Simulation summary

Calculations on Cr on Zr's site in monoclinic ZrO2 [P21/c] (charge -2, spin 2, about C1 symmetry, nucleus: Zr with 7 O at 2.05 to 2.32 Å, 3.52 Å from the atom with the most spin) with PBEsol on HSE06 geometries (remark: hardly checked against measurements for such a metal; the isotropic part lacks core polarization) yield a Zr-91 spin-dipolar hyperfine constant A_dip (A∥ = A_iso + 2A_dip) of -0.20 MHz.

Calculations on the Mg-Ta pair (MgHf–TaHf) in HfZrO₄ [Pc] (polar orthorhombic phase, Hf and Zr in alternate (001) planes, charge -2, spin 1/2, about C1 symmetry, nucleus: Zr with 7 O at 2.04 to 2.27 Å, 3.41 Å from the atom with the most spin) with DD-PBE0 on HSE06 geometries (remark: hardly checked against measurements for such a metal; the isotropic part lacks core polarization) yield a Zr-91 spin-dipolar hyperfine constant A_dip (A∥ = A_iso + 2A_dip) of -0.58 MHz.

With HSE, we obtain for the Zr-vacancy pair (ZrHf–VO) in ferroelectric orthorhombic HfO₂ (charge -1, spin 1/2, on the O site with 4 Hf at a mean 2.18 Å, about C1 symmetry, nucleus: Zr with 6 O at 2.10 to 2.42 Å, part of the defect and with the most spin) (remark: hardly checked against measurements for such a metal; the electron may be partly the host's own; the orbital term is left out, and may be large; the isotropic part lacks core polarization) a Zr-91 spin-dipolar hyperfine constant A_dip (A∥ = A_iso + 2A_dip) of 10.2 MHz.

With DD-PBE0 on HSE06 geometries, we obtain for a substitutional Zr atom (ZrC) in diamond (C) (charge -1, spin 1/2, about D2d symmetry, nucleus: Zr with 12 C at 1.93 to 2.60 Å, part of the defect and with the most spin) (remark: hardly checked against measurements for such a metal; the orbital term is left out, and may be large; the isotropic part lacks core polarization) a Zr-91 spin-dipolar hyperfine constant A_dip (A∥ = A_iso + 2A_dip) of 14.4 MHz.

With HSE, we obtain for the La-vacancy pair (LaZr–VO) in zircon-type ZrSiO₄ (charge 0, spin 1/2, about Cs symmetry, nucleus: Zr with 7 O at 2.06 to 2.26 Å, 3.17 Å from the atom with the most spin) (remark: this charge is never the stable one; the isotropic part lacks core polarization) a Zr-91 spin-dipolar hyperfine constant A_dip (A∥ = A_iso + 2A_dip) of -2.76 MHz.

Calculations on F on O's site next to Zr on La's site in hexagonal La2O3 [P-3m1] (charge +1, spin 1/2, on the O site with 6 La at a mean 2.73 Å, about C1 symmetry, nucleus: Zr with 5 O at 2.06 to 2.16 Å, part of the defect and with the most spin) with DD-PBE0 on HSE06 geometries (remark: hardly checked against measurements for such a metal; the orbital term is left out, and may be large; the isotropic part lacks core polarization) yield a Zr-91 spin-dipolar hyperfine constant A_dip (A∥ = A_iso + 2A_dip) of -7.16 MHz.

Calculations on the Si-Zr pair (SiAl–ZrAl) in corundum (Al₂O₃) (charge +1, spin 1/2, about C1 symmetry, nucleus: Zr with 6 O at 1.99 to 2.19 Å, part of the defect and with the most spin) with HSE (remark: hardly checked against measurements for such a metal; this charge is never the stable one; the orbital term is left out, and may be large; the isotropic part lacks core polarization) yield a Zr-91 spin-dipolar hyperfine constant A_dip (A∥ = A_iso + 2A_dip) of 26.8 MHz.

Calculations on the Zr-Zr pair (ZrSi–ZrSi) in alpha-quartz SiO₂ [P3₂21] (charge -1, spin 1/2, about C1 symmetry, nucleus: Zr with 4 O at 1.93 to 1.97 Å, part of the defect, 3.06 Å from the atom with the most spin) with HSE (remark: hardly checked against measurements for such a metal; a lower, rearranged state exists; the orbital term is left out, and may be large; the isotropic part lacks core polarization) yield a Zr-91 spin-dipolar hyperfine constant A_dip (A∥ = A_iso + 2A_dip) of -15.1 MHz.